Q: What does DD-PBE0 on HSE06 geometries give for a complex of substitutional F on the O site and substitutional F on the O site in rutile O2Ti (charge 0, spin 1, about C2 symmetry, nucleus: O with 3 Ti at 1.87 to 2.02 Å, 2.02 Å from the atom with the most spin, mean of 2 alike)?
A: The isotropic hyperfine interaction with the oxygen-17 nucleus is 2.71 MHz, the anisotropic ¹⁷O hyperfine coupling constant b (A∥ = a + 2b) is -1.17 MHz and the integrated spin magnetization in the atom's Voronoi volume is 0.012 electrons.